Calculated properties

RPBE//rev-vdW-DF2 gives the reaction H2* + I* → HI* + H* on Mo/Si-terminated tetragonal MoSi2(110) a transition-state energy relative to the separately adsorbed reactants of 1.36 eV.